We ran MACE-MPA-0 (machine-learned potential) on PbSb2Sn in R3m and found that its atomic volume is 32.2 A^3/atom. We ran r²SCAN on LiRh2Sn in Fm-3m and found that its calculated band gap Eg is 0.00 eV. When Al3As3Ga2Sb2 in R3m is calculated with PET-MAD-S 1.6 (machine-learned potential), the formation energy from the elements is -0.40 eV atom⁻¹. We ran GGA-PBEsol on SnSiO4 in Cmmm (+1.6% uniaxial strain along [100], other dimensions held) and found that its static εr is 12.9. We ran SevenNet-l3i5 (machine-learned potential) on ScTaGa2As2 in F222 and found that its frequency of the lowest Γ-point optical mode (negative values denote imaginary frequencies) is 67.68 cm-1. We ran GGA-PBE on Al3As2Ga2P3 in Cm (-4.5% (100) biaxial strain) and found that its atomic volume is 20.6 A^3/atom. We ran rev-vdW-DF2 on Cd2IP in P3m1 (-0.8% (0001) biaxial strain) (remark: without LO-TO splitting) and found that its highest-frequency Γ mode without LO–TO splitting is 290 cm-1. We ran GGA-PBE on MnNiTe4Zn2 in Pmm2 (-2% (001) biaxial strain) (remark: doubtful: the k-mesh, or the interpolation on it, may be too coarse) and found that its net magnetization is 0.42 μB/atom.